Calculated properties

Within r2SCAN meta-GGA, LiAlSe2 in I-42d is found to have an average volume per atom of 23 Å3/atom. CsInSe2 in I-4m2 was studied in HSE06 hybrid DFT, where its average volume per atom equals 33 Å3/atom.